Calculated properties

ordered GeS1.25Se0.75, atomically thin sheet | DFT (PBEsol) | mean distance to the nearest neighbour 2.432 Å | height between the outermost atoms 3.170 Å | lattice constant a 3.468 Å | lattice constant b 11.92 Å | mean distance from Ge to its 6 nearest neighbours 2.460 Å
(110)-oriented ordered Mg0.5Cd0.25Zn0.25O surface (#99), film thickness 4.4 Å | DFT (PBEsol) | mean distance to the nearest neighbour 2.098 Å | distance between the film's outermost nuclei 2.471 Å | shortest distance between two atoms 2.055 Å
(110)-oriented zinc-blende indium antimonide surface (#216), film thickness 9.2 Å | DFT (PBEsol) | mean distance to the nearest neighbour 2.811 Å | distance between the film's outermost nuclei 7.554 Å | shortest distance between two atoms 2.799 Å
TaW (P2/m), (010) surface, 20.4 Å film | r2SCAN meta-GGA | mean distance to the nearest neighbour 2.731 Å | distance between the film's outermost nuclei 18.28 Å | shortest distance between two atoms 2.674 Å